DFT results

compound; case; method; remark; Et − Ev (+1/0), SnO [eV]; Et − Ev (+1/-1), SnO [eV]; Et − Ev (0/-1), SnO [eV]
an O vacancy with added F near the interface of amorphous Al2O3 on SnO(001); 2.7 Å into the SnO from interface 1; HSE06+D3(BJ); "one site in one model; one charge is only metastable; its depth differs with its charge; this method missed its lab check"; 0.84; 0.83; 0.82